Simulation summary

YCu4Al2 (I4/mmm), point defect Ni_Cu, sublattice concentration 1/16
functional: r²SCAN
ΔE_sub: -0.2 eV

SrIrGaO6 (P312), point defect Zn_Ga, sublattice concentration 1/6
functional: r²SCAN+SOC
remark: doubtful: it includes the strain energy of another functional's geometry
ΔE_sub: 2.5 eV

SbTe (P-3m1), point defect Mn_Sb (site 1 of 3), sublattice concentration 1/18
functional: DFT-LDA
remark: doubtful: it includes the strain energy of another functional's geometry
ΔE_sub: 0.7 eV

CdZn2S3 (Imm2), point defect Ag_Cd, sublattice concentration 1/5
functional: DFT-LDA
remark: doubtful: it includes the strain energy of another functional's geometry
ΔE_sub: 1.8 eV

InNbO4 (P2/c), Ga substituting for In, 1 in 4
functional: PET-OMat-S+D3(BJ) (machine-learned potential)
ΔE_sub: -0.1 eV

Sr2Rh3PtGa4 (P-4m2), point defect Sn_Ga (site 2 of 3), sublattice concentration 1/16
functional: HSE
ΔE_sub: 0.2 eV

Zr4C2TeSe (P-6m2), point defect Sn_Zr (site 1 of 2), sublattice concentration 1/16
functional: r²SCAN+SOC
remark: doubtful: it includes the strain energy of another functional's geometry
ΔE_sub: 5.4 eV

Cd2Zn2Se3Te (R3m), In substituting for Cd (site 1 of 2), 1 in 8
functional: r²SCAN
ΔE_sub: 1.0 eV

Ti4Fe3Pd (P4/mmm), point defect Ru_Fe (site 1 of 3), sublattice concentration 1/12
functional: r²SCAN
remark: doubtful
ΔE_sub: -1.0 eV

KRhTe2 (R3m), point defect Sn_Rh, sublattice concentration 1/7
functional: MS0
remark: doubtful: it includes the strain energy of another functional's geometry
ΔE_sub: 1.2 eV

Zr2Ni12Si7 (P-3), As substituting for Si (6-fold site), 1 in 14
functional: r²SCAN+SOC
remark: doubtful: it includes the strain energy of another functional's geometry
ΔE_sub: 0.4 eV

Nb7Ru6B8 (P6/m), point defect Ga_B (6-fold site), sublattice concentration 1/16
functional: optB88-vdW
remark: doubtful: it includes the strain energy of another functional's geometry
ΔE_sub: 1.3 eV